First-principles data

orthorhombic BaCuScTe₃ (Cmcm, No. 63) by r2SCAN => slope of the CB edge energy vs. temperature at room temperature in a fixed cell -0.08 meV/K, zero-point shift ΔE_CBM excluding lattice expansion -28 meV, CB edge energy shift ΔEc at room temperature excluding lattice expansion -44 meV
cubic TaMnCoAl (F4̄3m, No. 216) by r2SCAN (remark: without LO-TO splitting) => top zone-centre optical mode 343 cm-1
rhombohedral ZrSnO₃ (R3̄, No. 148), at a temperature of 600 K by r2SCAN+rVV10 => wavenumber below which modes carry 50% of the heat in a polycrystal with 100 nm grains 54 cm-1, wavenumber below which modes carry 90% of the heat in a polycrystal with 100 nm grains 152 cm-1
monoclinic BaSrBi₂O₆ (P2₁, No. 4), at a temperature of 300 K by r2SCAN => wavenumber below which modes carry 50% of the heat in a polycrystal with 100 nm grains 47 cm-1, wavenumber below which modes carry 90% of the heat in a polycrystal with 100 nm grains 389 cm-1
Sc2GeBr2 (R-3m) by r2SCAN+rVV10 => centroid of the Sc-projected phonon DOS 200 cm-1, centroid of the Ge-projected phonon DOS 175 cm-1, centroid of the Br-projected phonon DOS 112 cm-1
tetragonal Fe₃Co (P4/mmm, No. 123) by PBEsol => plasma frequency of the majority-spin carriers 4.8 eV, N(EF) for majority spin 0.33 per eV per atom, electron-phonon coupling strength in the majority-spin channel 0.13, spin-resolved λtr for the majority channel 0.14, Drude plasma energy ħω_p in the minority-spin channel 2.5 eV, Fermi-level DOS of minority-spin electrons 0.37 per eV per atom
ZnSnSbP (Cc), holes by r2SCAN + spin-orbit coupling (remark: The undoped crystal's own electrons and holes change the coefficient by 10 μV/K or more up to 10¹⁸ per cm³ at 600 K and up to 10¹⁹ at 900 K, and the second set's often at heavier doping and lower temperature too. Those values hang on the gap, and on giving electrons and holes the same relaxation time. r2SCAN usually makes a gap too narrow. HSE06 gives these bands a gap of 0.91 eV) => Seebeck coefficient at room temperature and a carrier concentration of 1e+18 cm⁻³ 345 μV/K, Seebeck coefficient at room temperature and a carrier concentration of 1e+19 cm⁻³ 174 μV/K, Seebeck coefficient at room temperature and a carrier concentration of 1e+20 cm⁻³ 74 μV/K, Seebeck coefficient at room temperature and a carrier concentration of 1e+21 cm⁻³ 33 μV/K
monoclinic CaS₃O₁₀ (P2₁/c, No. 14) by r2SCAN => root mean square displacement (RMSD) of O along the crystallographic a axis at 298 K 0.151 Å, rms displacement of O along the b axis at 298 K 0.141 Å, square root of the c-axis mean-square displacement (MSD) of O at 298 K 0.144 Å